formula	space group	system	method	remark	result
Ge4Se3S	P-1	Br on Se's site, an ordered alloy, on the 2i site with 3 Ge neighbours at a mean 2.56 Å	r²SCAN+rVV10	-	Bader charge of the Br atom in charge state +1 -0.51 e; Bader charge of the Br atom in charge state -1 -0.58 e
gaseous PH2(NMe2)	-	name: (dimethylamino)phosphine	G0W0@ωB97X-D3(BJ)//ωB97X-D3(BJ)	-	E$_B$ of occupied level 1 (numbered from the HOMO, degenerate levels grouped) 9.0 eV; E$_B$ of occupied level 2 (numbered from the HOMO, degenerate levels grouped) 9.8 eV; E$_B$ of occupied level 3 (numbered from the HOMO, degenerate levels grouped) 13.0 eV; E$_B$ of occupied level 4 (numbered from the HOMO, degenerate levels grouped) 13.4 eV; E$_B$ of occupied level 5 (numbered from the HOMO, degenerate levels grouped) 13.5 eV; E$_B$ of occupied level 6 (numbered from the HOMO, degenerate levels grouped) 14.2 eV
monoclinic HfO2	P21/c	La on Hf's site next to W on Hf's site, charge -2, spin 3/2, about C1 symmetry, nucleus: Hf with 7 O at 2.01 to 2.25 Å, 3.87 Å from the atom with the most spin	PBEsol on HSE06 geometries	-	spin density integrated over the atom's Voronoi cell 0.045 electrons
sodium and yttrium co-doped zinc blende ZnO, 4.17 at.% Na and 4.17 at.% Y on the cation sublattice	-	stress-free, one quasi-random Zn44Na2Y2O48 cell	GGA-PBEsol	not checked against measurements	energy difference from the wurtzite phase, E − E$_{wurtzite}$ 28.8 meV per formula unit
neutral Y–O bond hydrolysis in YCl$_2$(H$_2$O)–OY(OH)$_2$(H$_2$O) (Y$_2$O$_3$ cluster model) in water	-	3 further explicit waters, in pure water, hydrolysis	ωB97M-V/SMD//B3LYP-D4	this method missed its lab check; includes the metal's uptake of water; the metal may hold too few waters; forms with a further bridge, which can be much lower, were left out	complexation free energy at 25 °C (reactant complex minus separated reactants) -111.5 kJ mol⁻¹
reaction Ru(acac)2(CO)$_2$* → Ru(acac)(CO)$_2$* + acac* on Ru(0001) precovered with 5.0 H per nm²	-	1.59 nm² cell, acac: acetylacetonate	rev-vdW-DF2	this method missed its lab check on clean surfaces' barriers; the search may have missed a lower arrangement of the layer; DFT didn't follow the whole path	activation barrier relative to the adsorbed reactant 0.67 eV; E$_a$,app (from the gas-phase reactant) -2.01 eV
amorphous In-Ga-Zn oxide (In:Ga:Zn = 1:2:1)	-	O atom (bonded to 2 Ga and 1 Zn; 3.86 Å from the defect) at interstitial H (charge -1; as a hydroxyl; nearest metals Ga at 2.4 Å, Ga at 2.4 Å, In at 2.8 Å, Ga at 2.9 Å and Ga at 3.0 Å)	LAK on r²SCAN geometries	such values missed their lab check; a learned potential made the glass; it may ionize in a larger cell; metals trap two of the electrons, and in HSE06 such forms are almost never as stable as charge +1; includes a lasting rearrangement of the glass	oxygen-17 quadrupolar coupling C_Q 4.52 MHz
model 2 HfO$_2$/SiO$_2$/Si(001) heterostructure	-	Si dangling bond (backed by two Si and one O) with added F (charge 0; 0.1 Å into the amorphous SiO2 from the Si/SiO2 interface at the channel's upper face; nearest its centre are F at 0.8 Å, Si at 0.8 Å and O at 2.0 Å) in a stack	PBEsol on HSE06 geometries	atoms' shifts narrowly missed their lab check; one small model of the interface	defect-induced Si 2p core-level binding-energy shift without final-state effects, for an individual atom 4.4 Å from the defect centre 0.02 eV; defect-induced O 1s core-level binding-energy shift without final-state effects, for an individual atom 4.4 Å from the defect centre 0.03 eV; defect-induced O 1s core-level binding-energy shift without final-state effects, for an individual atom 4.7 Å from the defect centre -0.02 eV
the reaction CC(O)CHC(O)O* → OC(O)CHCO* + C* on Pt(111)	-	-	rev-vdW-DF2	this method missed its lab check	activation barrier relative to the adsorbed reactant 0.64 eV
intermediate in aqueous H$_2$O$_2$ oxidation of the Si-Si bond of Si(OH)$_3$-SiH$_2$SiH$_3$, a silicon cluster model	-	3 further explicit waters, etchant at 1 mol/L, multistep oxidation; at this point: adduct	ωB97M-V/SMD//B3LYP-D4	-	Wiberg bond index of the Si–Si bond to the leaving group 0.83; IAO partial charge of the central Si 1.53 e; q$_{IAO}$(leaving Si) 0.10 e
Si–O bond-breaking step in the wet etching of SiO$_2$ (modeled by the Si(OH)F$_2$-OSi(OH)$_3$ cluster) by aqueous HF with HCl	-	3 further explicit waters, etchant at 1 mol/L, its parts already together, associative path	PBE0-D3(BJ)/SMD//B3LYP-D4	this method missed its lab check; the change with temperature is unreliable	log10(k$_{Eyring}$/s⁻¹) per bond at 80 °C with 1 mol/L pre-associated etchant 5.7
pristine wurtzite ZnO(10$\bar{1}$0)	-	surface Zn atom (bonded to H and 3 O; 0.9 Å below the adsorbate-free surface's top heavy atom) beside the adsorbed product of the step SiH3* → SiH2* + H* (earlier: SiH3(NiPr2) dissociates at its bond to NiPr2), coverage 0.75 per nm²	r²SCAN ΔSCF on r²SCAN+rVV10 geometries	its lab check passed, but had no case like this; the product may have lower forms	Zn 2p3/2 core-level shift with respect to the substrate line 0.54 eV; Zn 2p3/2 core-level shift excluding final-state screening, relative to the same line of the substrate 0.75 eV; final-state (screening) contribution to the Zn 2p3/2 binding energy shift from the substrate line -0.21 eV